HF/m-HfO₂(1̄11) at a coverage of 6.9 HF per nm², starting from the clean surface (1.31 nm² slab cell) was studied in r2SCAN+rVV10 (remark: a rebuilt layer, which a real surface needn't reach), where its pre-modification mean Bader charge of surface O that becomes bonded to 1 added H equals -1.39 e, its average Bader charge on surface O atoms with 1 added H, after surface modification equals -1.33 e, its pre-modification average O–Hf back-bond distance (bonds that remain unbroken) at surface O sites that bind 1 added H equals 2.196 Å and its mean d(O–Hf) of intact back bonds, post-modification, surface O with 1 added H equals 2.268 Å.